Calculated properties

PBEsol+DMFT gives the tetragonal MgSc2Ni (110) surface [P4/mmm, #123] (4.5 Å film) a largest lasting moment of a d shell in the paramagnet of 0.039 μB, a largest instantaneous moment of a d shell of 1.026 μB and a mass enhancement of the quasiparticles of 1.026.

DFT-PBEsol predicts that orthorhombic MnPd3PtZn3 [Pmmm, #47] has a density of states within about 0.4 eV of the Fermi level of 0.286 states/eV per atom, a spin polarisation near the Fermi level of -15.81 %, a shear modulus (Hill average) of 66.54 GPa, a Young's modulus (Hill average) of 176.9 GPa, a highest zone-centre vibration of the computed cell of 233.8 cm⁻¹ and a largest spin moment on one atom of 3.893 μB.

DFT-PBEsol predicts that the cubic MnIrCoAl (110) surface [F-43m, #216] (4.1 Å film) has a mean distance to the nearest neighbour of 2.439 Å, a distance between the film's outermost nuclei of 2.370 Å and a shortest distance between two atoms of 2.405 Å.

r2SCAN+SOC predicts that Zr5TaAsN5 [Cm] (close pair) (remark: doubtful: it includes the strain energy of another functional's geometry) has an interaction energy of the pair (negative for attraction) of -1.268 eV.

DFT (r2SCAN) predicts that Ti substituting for Sc in Sc2C [P-3m1] (1 in 18) has a density of states within about 0.4 eV of the Fermi level of 0.772 states/eV per atom.

DFT (r2SCAN) predicts that RbTiSe2 [C2/c] has a volume of 33.0 Å³ per atom.

DFT (LDA) predicts that epsilon-Fe5Al8 has a density of states within about 0.4 eV of the Fermi level of 0.615 states/eV per atom, a spin polarisation near the Fermi level of -50.10 % and a largest spin moment on one atom of 1.675 μB.

PET-OMat-S (machine-learned potential) predicts that RuAsSe [P21] has a shear modulus (Hill average) of 84.83 GPa, a Young's modulus (Hill average) of 210.2 GPa, a Poisson's ratio (Hill average) of 0.239, a longitudinal speed of sound in a polycrystal of 5.630 km/s, a transverse speed of sound in a polycrystal of 3.297 km/s and an elastic Debye temperature of 414.6 K.

DFT (r2SCAN) predicts that monoclinic Ta16Ru2C9 [C2/m, #12] (middle pair) has a density of states within about 0.4 eV of the Fermi level of 0.365 states/eV per atom.

DFT-PBEsol gives neutral Fe_Pt (site 4 of 5) in tetragonal FePt12In3 [P4/mmm, #123] (32-atom cell) a density of states within about 0.4 eV of the Fermi level of 0.690 states/eV per atom, a spin polarisation near the Fermi level of -3.93 %, a net spin moment of the cell of 11.78 μB and a largest spin moment on one atom of 3.221 μB.

PET-OMat-S (machine-learned potential) gives triclinic ZnCd3Hg2S4Se2 [P1, #1] a volume of 26.5 Å³ per atom.

r2SCAN+rVV10+SOC gives Sc2SbS [R-3m] a density of states within about 0.2 eV of the Fermi level of 0.457 states/eV per atom and a mean Fermi velocity of 4.818 10⁵ m/s.

DFT-PBEsol predicts that Zr_Nb (15-fold site) in rhombohedral Nb6Zn7 [R-3m, #166] (1 in 24) has a substitution energy of -0.27 eV.

DFT (r2SCAN) predicts that the rhombohedral Ca2AuO2Br (11-20) surface [R-3m, #166] (5.7 Å film) has an electron affinity of 1.83 eV.

hybrid DFT (HSE06) predicts that the rhombohedral Ir2CoZn (11-20) surface [R3m, #160] (8.1 Å film) has a work function of 4.33 eV.

DFT-PBEsol predicts that neutral Vac_Sb (5-fold site) in tetragonal Ba2Pd4AuSb3 [P-4m2, #115] (30-atom cell, from the pure elements) has a formation energy of 2.73 eV.